Calculated properties

Q: What does r2SCAN+rVV10 give for a cubic Zn<sub>2</sub>Zr<sub>4</sub>N(100) slab (Fd-3m)?
A: The surface energy σ is 2.26 J/m2.

Q: What does r2SCAN+rVV10 give for an orthorhombic ErTl<sub>2</sub>Cl<sub>5</sub>(001) slab (Pnma)?
A: The surface energy σ is 0.29 J/m2.

Task: estimate the r2SCAN+rVV10 result for a rhombohedral UCsF<sub>6</sub>(10-10) slab (R-3).
Answer: surface energy σ 0.23 J/m2

Q: What does r2SCAN+rVV10 give for an orthorhombic Ti<sub>2</sub>ZrO(021) slab (Cmmm)?
A: The surface energy σ is 2.23 J/m2.

Task: estimate the r²SCAN result for a Cu<sub>2</sub>Mg Laves phase(210) slab.
Answer: surface energy σ 1.48 J/m2

Task: estimate the r²SCAN result for an orthorhombic U<sub>2</sub>Ge<sub>3</sub>Si<sub>3</sub>(001) slab (Pmmm).
Answer: surface energy σ 1.36 J/m2

Task: estimate the r²SCAN result for an orthorhombic Rh<sub>2</sub>Mo(100) slab (Cmcm).
Answer: surface energy σ 2.77 J/m2

Task: estimate the r²SCAN result for a triclinic Nb<sub>8</sub>Li<sub>3</sub>NaO<sub>22</sub>(1-22) slab (P1).
Answer: surface energy σ 0.93 J/m2